r²SCAN run on amorphous germanium-selenium (39 at.% Ge and 61 at.% Se) (remark: a learned potential made the glass) finished: static dielectric constant = 12.905
HSE06 run on amorphous Al₂SiO₅, P-on-Si substitution (P_{Si}), mean value for the sites sampled (remark: this method failed its lab check; a learned potential made the glass; HSE06 spreads holes too much in silica) finished: effective U for charge state 0 = -1.73 eV